First-principles data

Q: What does HSE06 on r2SCAN geometries give for In₂O₃:Ge (Ia-3, 6.25% of In sites, [Ge] = 1.9×10²¹ cm⁻³) (neutral impurity under periodic boundary conditions, site surrounded by 6 O, site-symmetry group -3, cell held at the undoped r2SCAN lattice, without spin-orbit coupling) (remark: not checked against measurements; another form is close in energy, and other methods may prefer it)?
A: The host-core-aligned shift of the valence band maximum (VBM) with doping is -0.038 eV, the unfolded spectral weight of the valence band maximum is 89 %, the Ge contribution to the valence band maximum is 0.2 %, the E_C(doped) − E_C(undoped) with the host cores aligned is -0.356 eV, the CBM spectral weight is 96 % and the fraction of the conduction band edge state on germanium is 4.4 %.

Task: estimate the TASK on r2SCAN geometries result for crystalline InGaZnO₄ (R3m) containing 4.9×10²⁰ cm⁻³ of substitutional Ti on 4% of the Ga positions (crystalline, Ga and Zn in distinct layers, ordered neutral dopants, lattice constants fixed at pristine r2SCAN values, SOC neglected) (remark: not checked against measurements).
Answer: host-core-aligned shift of the valence band maximum (VBM) with doping -0.025 eV, unfolded spectral weight of the valence band maximum 96 %, Ti contribution to the valence band maximum 0.1 %, E_C(doped) − E_C(undoped) with the host cores aligned 0.006 eV, CBM spectral weight 99 % and fraction of the conduction band edge state on titanium 0.3 %

Task: estimate the DFT (r2SCAN) result for β-Ga2O3 (C2/m) with Si on 1.67% of the Ga sites (6.3×10²⁰ cm⁻³) (periodic array of neutral dopants, site beside 4 O, at the undoped r2SCAN lattice, no spin-orbit coupling) (remark: not checked against measurements).
Answer: host-core-aligned shift of the valence band maximum (VBM) with doping -0.019 eV, unfolded spectral weight of the valence band maximum 97 %, Si contribution to the valence band maximum 0.0 %, E_C(doped) − E_C(undoped) with the host cores aligned -0.026 eV, CBM spectral weight 100 % and fraction of the conduction band edge state on silicon 0.4 %

Task: estimate the TASK on r2SCAN geometries result for Ge (Fd-3m) with Sb on 1.85% of the Ge sites (8.1×10²⁰ cm⁻³) (periodic array of neutral dopants, at the undoped r2SCAN lattice, no spin-orbit coupling, conduction band edge taken at L) (remark: not checked against measurements).
Answer: host-core-aligned shift of the valence band maximum (VBM) with doping -0.064 eV, unfolded spectral weight of the valence band maximum 99 %, Sb contribution to the valence band maximum 2.6 %, E_C(doped) − E_C(undoped) with the host cores aligned -0.074 eV, CBM spectral weight 99 % and fraction of the conduction band edge state on antimony 3.4 %

Task: estimate the DFT (r2SCAN) result for β-Ga2O3 (C2/m) with La on 4.17% of the Ga sites (1.6×10²¹ cm⁻³) (periodic array of neutral dopants, site beside 6 O, at the undoped r2SCAN lattice, site symmetry m, no spin-orbit coupling) (remark: not checked against measurements).
Answer: host-core-aligned shift of the valence band maximum (VBM) with doping -0.010 eV, unfolded spectral weight of the valence band maximum 83 %, La contribution to the valence band maximum 0.6 %, E_C(doped) − E_C(undoped) with the host cores aligned 0.170 eV, CBM spectral weight 90 % and fraction of the conduction band edge state on lanthanum 0.5 %

Q: What does TASK on r2SCAN geometries give for InP (F-43m) at a substitutional O doping level of 7.3×10²⁰ cm⁻³ (P-site dopant fraction x = 3.7%) (ordered neutral dopants, r2SCAN+rVV10 lattice parameters of the pristine host, spin-orbit coupling neglected) (remark: not checked against measurements; its carriers are neither clearly free nor bound)?
A: The host-core-aligned shift of the valence band maximum (VBM) with doping is -0.062 eV, the unfolded spectral weight of the valence band maximum is 93 % and the O contribution to the valence band maximum is 0.8 %.

Task: estimate the HSE06 on r2SCAN geometries result for InAs (F-43m) with Si on 3.7% of the In sites (6.6×10²⁰ cm⁻³) (periodic array of neutral dopants, at the undoped r2SCAN+rVV10 lattice, no spin-orbit coupling) (remark: not checked against measurements).
Answer: host-core-aligned shift of the valence band maximum (VBM) with doping -0.058 eV, unfolded spectral weight of the valence band maximum 96 %, Si contribution to the valence band maximum 0.3 %, E_C(doped) − E_C(undoped) with the host cores aligned -0.216 eV, CBM spectral weight 91 % and fraction of the conduction band edge state on silicon 3.9 %

Q: What does DFT (r2SCAN) give for beta-Ga₂O₃ (C2/m) containing 3.2×10²¹ aluminum atoms per cubic centimeter in place of 8.33% of its gallium atoms (ordered neutral dopants, site CN = 6 (O neighbors), undoped-host lattice (r2SCAN), site sym. m, w/o SOC) (remark: not checked against measurements; another form is close in energy, and other methods may prefer it)?
A: The host-core-aligned shift of the valence band maximum (VBM) with doping is 0.040 eV, the unfolded spectral weight of the valence band maximum is 98 %, the Al contribution to the valence band maximum is 0.1 %, the E_C(doped) − E_C(undoped) with the host cores aligned is 0.095 eV, the CBM spectral weight is 99 % and the fraction of the conduction band edge state on aluminum is 2.0 %.

Q: What does TASK on r2SCAN geometries give for R3m-phase InGaZnO₄ doped on the In site at Zr/(Zr + In) = 11.1 at.% (1.4×10²¹ Zr atoms/cm³) (crystalline, Ga and Zn in distinct layers, ordered neutral dopants, lattice constants fixed at pristine r2SCAN values, SOC neglected) (remark: not checked against measurements)?
A: The host-core-aligned shift of the valence band maximum (VBM) with doping is -0.011 eV, the unfolded spectral weight of the valence band maximum is 98 %, the Zr contribution to the valence band maximum is 0.0 %, the E_C(doped) − E_C(undoped) with the host cores aligned is 0.029 eV, the CBM spectral weight is 97 % and the fraction of the conduction band edge state on zirconium is 0.7 %.

Q: What does DFT (r2SCAN) give for bulk Ge (Fd-3m) containing Bi_Ge defects at a site fraction of 1.85% (8.1×10²⁰ cm⁻³) (periodic dopants in the neutral charge state, undoped r2SCAN lattice vectors, spin-orbit effects omitted, bottom of the conduction band taken at L) (remark: not checked against measurements)?
A: The host-core-aligned shift of the valence band maximum (VBM) with doping is -0.039 eV, the unfolded spectral weight of the valence band maximum is 99 %, the Bi contribution to the valence band maximum is 3.0 %, the E_C(doped) − E_C(undoped) with the host cores aligned is -0.082 eV, the CBM spectral weight is 97 % and the fraction of the conduction band edge state on bismuth is 3.6 %.

Task: estimate the TASK on r2SCAN geometries result for Al-substituted Si₃Ge (P-4m2, 1.04% of Si atoms replaced, dopant density 3.8×10²⁰ cm⁻³) (ordered alloy, periodic array of neutral dopants, site beside 2 Si and 2 Ge, at the undoped r2SCAN lattice, site symmetry mm2, no spin-orbit coupling) (remark: not checked against measurements; another form is close in energy, and other methods may prefer it).
Answer: host-core-aligned shift of the valence band maximum (VBM) with doping 0.074 eV, unfolded spectral weight of the valence band maximum 95 %, Al contribution to the valence band maximum 1.6 %, E_C(doped) − E_C(undoped) with the host cores aligned 0.027 eV, CBM spectral weight 99 % and fraction of the conduction band edge state on aluminum 0.4 %

Task: estimate the DFT (r2SCAN) result for In₂O₃:Tl (Ia-3, 6.25% of In sites, [Tl] = 1.9×10²¹ cm⁻³) (neutral impurity under periodic boundary conditions, site surrounded by 6 O, site-symmetry group 2, cell held at the undoped r2SCAN lattice, without spin-orbit coupling) (remark: not checked against measurements; another form is close in energy, and other methods may prefer it).
Answer: host-core-aligned shift of the valence band maximum (VBM) with doping 0.011 eV, unfolded spectral weight of the valence band maximum 98 %, Tl contribution to the valence band maximum 1.2 %, E_C(doped) − E_C(undoped) with the host cores aligned -0.134 eV, CBM spectral weight 98 % and fraction of the conduction band edge state on thallium 7.0 %